Computed values

Q: What does revPBE+D3(BJ) give for Au3AsS3 [R3c] (remark: doubtful: it includes the strain energy of another functional's geometry)?
A: The ΔH$_f$ is -0.1 eV per atom.

Q: What does DFT (PBEsol) give for the (010) surface of CrSb2 [Pnnm] (6.9 Å film) (remark: not the ground state)?
A: The surface formation energy is 1.0 J m-2.

Q: What does DFT (PBEsol) give for a (100) slab of ordered Mg$_{0.6}$Zn$_{0.4}$O [C2/m, no. 12] (17.3 Å slab)?
A: The surface formation energy is 2.7 J m-2.

Q: What does PBE+D3(BJ) give for a neutral Se vacancy in ZrSnS$_3$Se [P3m1, no. 156] (24-atom supercell, referenced to the pure elements)?
A: The ΔE$_f$ is 3.4 eV.

Task: estimate the HSE06@PBE result for Ga3Al3P4Sb2 [Pmm2].
Answer: calculated largest energy gap near the Fermi level 1.352 eV and calculated ε(lowest unoccupied) − ε(highest occupied) 1.352 eV

Q: What does DFT (PBE) give for a (100) slab of HfPtSi$_2$ [Pmn2$_1$, no. 31] (6.2 Å slab)?
A: The surface formation energy is 1.1 J m-2.

Task: estimate the PET-OMat-S (machine-learned potential) result for a neutral Bi vacancy in K$_2$AgBi [Cmcm, no. 63] (32-atom supercell, referenced to the pure elements).
Answer: ΔE$_f$ 1.9 eV

Task: estimate the DFT (r2SCAN) result for Rb$_2$PtC$_2$ [P$\bar{3}$m1, no. 164].
Answer: ΔH$_f$ -0.2 eV per atom